Calculated properties

Formula & Symmetry & Case & Method & Remark & Result \\
\hline
Cu6GaSn & P-6m2 & - & PBEsol & - & density of states within about 0.4 eV of the Fermi energy 0.306 states/eV per atom \\
Mn6IrPt & P-6m2 & Cu substituting for Mn (site 2 of 2), under +1% of biaxial strain in the (0001) plane, 8.33% Cu & r2SCAN & doubtful: it relaxed to a cell whose proportions differ from the given one's by over 8% & density of states within about 0.4 eV of the Fermi energy 0.754 states/eV per atom; electron spin polarization in an energy window around E$_{F}$ -23.55 %; cell spin magnetic moment 43.99 μB; largest local magnetic moment (spin contribution) 3.831 μB \\
B2 FeCo & Pm$\bar{3}$m & - & LAK & doubtful & density of states within about 0.4 eV of the Fermi energy 0.303 states/eV per atom; electron spin polarization in an energy window around E$_{F}$ -17.33 % \\
cubic Laves phase TiCo$_{2}$ & - & neutral cobalt vacancy, 24-atom cell & r2SCAN & - & density of states within about 0.4 eV of the Fermi energy 1.111 states/eV per atom; electron spin polarization in an energy window around E$_{F}$ -35.91 %; cell spin magnetic moment 12.86 μB; largest local magnetic moment (spin contribution) 1.441 μB \\
diamond-cubic Ge & Fd-3m & neutral H interstitial, 54-atom cell & GFN1-xTB (tight binding) & - & density of states within about 0.4 eV of the Fermi energy 0.101 states/eV per atom \\
S & Pm$\bar{3}$m & - & PBE & - & density of states within about 0.4 eV of the Fermi energy 0.503 states/eV per atom \\
SnGeCSi$_{2}$ & Cm & - & LDA & - & density of states within about 0.4 eV of the Fermi energy 0.255 states/eV per atom \\
Fe3Co2Ni & P4/mmm & - & PBEsol & - & density of states within about 0.4 eV of the Fermi energy 1.045 states/eV per atom; electron spin polarization in an energy window around E$_{F}$ -70.38 %; largest local magnetic moment (spin contribution) 2.705 μB \\
TaIrO$_{4}$ & Pmn2$_{1}$ & lanthanum atom occupying a tantalum lattice site, 1 in 4 & vdW-DF-cx & - & density of states within about 0.4 eV of the Fermi energy 0.269 states/eV per atom \\
LiMgPdSn-type MnFeCoSi & - & neutral manganese on the cobalt site, 32-atom cell & PBEsol & - & density of states within about 0.4 eV of the Fermi energy 0.935 states/eV per atom; electron spin polarization in an energy window around E$_{F}$ 23.76 %; cell spin magnetic moment 28.61 μB; largest local magnetic moment (spin contribution) 2.380 μB \\
Si2GeC & P-4m2 & - & PBE & - & density of states within about 0.4 eV of the Fermi energy 0.191 states/eV per atom \\
fcc Ir & - & neutral lattice vacancy, 27-atom cell & PBE & - & density of states within about 0.4 eV of the Fermi energy 1.046 states/eV per atom \\
TaWS$_{2}$Se$_{2}$ & P3m1 & neutral sulfur vacancy (next to 3 W), 24-atom cell & PBE+D3(BJ) & - & density of states within about 0.4 eV of the Fermi energy 0.412 states/eV per atom \\
TaNbN$_{2}$ & P$\bar{6}$m2 & neutral interstitial boron atom, 36-atom cell & PBE & doubtful & density of states within about 0.4 eV of the Fermi energy 0.198 states/eV per atom \\
Hf$_{2}$Au$_{3}$In$_{3}$ & P$\bar{4}$m2 & - & PBE & - & density of states within about 0.4 eV of the Fermi energy 0.586 states/eV per atom \\
HfTiSi4 & P2/c & Ta substituting for Ti, 1 in 4 & rVV10 & - & density of states within about 0.4 eV of the Fermi energy 0.290 states/eV per atom \\
CaAu2Cd & Fm-3m & Ag substituting for Au, 1 in 16 & LAK & - & density of states within about 0.4 eV of the Fermi energy 0.356 states/eV per atom \\
AgCuZn & Imma & - & PBE & - & density of states within about 0.4 eV of the Fermi energy 0.328 states/eV per atom \\
1T-TaSe$_{2}$ & P$\bar{3}$m1 & under -3% of biaxial strain in the (0001) plane & rev-vdW-DF2 & - & density of states within about 0.4 eV of the Fermi energy 0.440 states/eV per atom \\
orthorhombic PdS$_{2}$ & - & bromine atom occupying a sulfur lattice site, 1 in 16 & rVV10 & - & density of states within about 0.4 eV of the Fermi energy 0.256 states/eV per atom \\
HfZrH$_{4}$ & C2/m & fluorine atom occupying a hydrogen lattice site (6-fold site), 6.25% F & PBE & - & density of states within about 0.4 eV of the Fermi energy 0.301 states/eV per atom \\
Ga$_{2}$Al$_{3}$ & C2/m & indium atom occupying a gallium lattice site, 1 in 12 & PBE+D4 & doubtful & density of states within about 0.4 eV of the Fermi energy 0.364 states/eV per atom \\
TiMo$_{3}$CN$_{3}$ & P3m1 & - & PBE & - & density of states within about 0.4 eV of the Fermi energy 0.506 states/eV per atom \\
In$_{2}$GaSb$_{3}$ & P3m1 & neutral gallium on the indium site (site 1 of 2), 24-atom cell & PBE & doubtful & density of states within about 0.4 eV of the Fermi energy 0.069 states/eV per atom \\